With GGA-PBE, we obtain for Li₂BiSbS₄ [Pmma, No. 51] (SL with (m, n) = (2, 2)) an atomic volume of 21.1 Å^3/atom.
Calculations on TaNbSi₂C₄ [P3m1, No. 156] (SL with (m, n) = (2, 2)) with PET-OMAD-S (machine-learned potential) yield an atomic volume of 12.2 Å^3/atom.